Computed values

| crystal | space group | theory | remark | highest optical phonon frequency at Γ [cm^-1] |
|---|---|---|---|---|
| TaScSn2O6 | Amm2, no. 38 | MACE-MPA-0 (machine-learned potential) | without LO-TO splitting | 667 |